1. fluorinated (111)-oriented bixbyite In2O3 surface with 3.4 μ-F per nm², Cl atom (bonded to 2 In of the surface) of reacted SiMe3Cl (split into C3H9FSi (with F from the slab, with no bond to the surface) and Cl (on In)), coverage 0.56 per nm²: r2SCAN+rVV10 (remark: other products may be lower) shortest Cl–In bond length to the surface 2.62 Å, d_max(Cl–In_surf) 2.75 Å, height relative to the topmost heavy atom of the surface before adsorption 0.5 Å